DFT results

formula	symmetry	case	method	result
ordered In₀.₂Ga₀.₈P₀.₂As₀.₈	R3m	at 2 GPa	r2SCAN+D4	theoretical bandgap energy 0.75 eV
Li₂GeSe₃	Imm2	biaxially strained by +2% in the (001) plane	HSE	theoretical minimum direct band gap 1.595 eV; strain energy per atom 2.811 meV/atom; direction-averaged in-plane stress σip (positive for tension) 0.932 GPa
InAl4N2P3	R3m	+2% biaxial strain in the (10-10) plane	SevenNet-l3i5 (machine-learned potential)	strain energy per atom 5.712 meV/atom; direction-averaged in-plane stress σip (positive for tension) 2.688 GPa
GdYO₂F₂	C2/m	-	GGA-PBEsol	longitudinal wave speed cL in a polycrystal 5.850 km s⁻¹; transverse elastic wave velocity in the polycrystal 3.122 km s⁻¹; Debye characteristic temperature from elastic data 439.0 K
WV2	Fd-3m	-	PET-OMAD-S (machine-learned potential)	G_VRH 83.24 GPa; aggregate Young's modulus Y (VRH) 222.8 GPa; elastic tensor component C11 353.2 GPa; elastic tensor component C12 168.1 GPa; elastic tensor component C44 77.57 GPa; ν_VRH 0.338
LiCu₆In	P6̄m2	-	r²SCAN	300 K lattice-scattering resistivity in the basal plane 6.377 uOhm cm; phonon resistivity ρph parallel to c at T = 300 K 4.646 uOhm cm; λep 0.233; mean free path le of conduction electrons at 300 K 20.54 nm
Sc₂Au₃In₂	R3̄m	in the Sc₂Rh₃In₂ lattice	r²SCAN	N(E) within ~0.2 eV of EF 0.525 states/eV per atom
LaInTe2	Amm2	-	r²SCAN	formation energy -1.33 eV/atom
NaBGeO4	I-4	-	MACE-MPA-0+D3(BJ) (machine-learned potential)	lowest ω_opt(Γ) (< 0 if imaginary) 151.7 1/cm
Ca₃Hf₃Sb₂P₄	P1̄	-	r²SCAN	N(E) within ~0.4 eV of EF 0.162 states/eV per atom
MoPt2Au2	P-3m1	+1% uniaxial strain along [1-100]	vdW-DF3-opt1	V/N 16.1 Å3/atom
ordered Cd₀.₆Hg₀.₄S₀.₈Se₀.₂	R3m	-	MACE-MPA-0 (machine-learned potential)	lowest ω_opt(Γ) (< 0 if imaginary) 21.30 1/cm